AsOsSb (space group Pmn2₁) by r2SCAN -> computed least direct gap with spin-orbit coupling 0.94 eV
ClF₂I₃Tl₆ (space group C2/m) by r2SCAN+rVV10 -> computed least direct gap with spin-orbit coupling 1.89 eV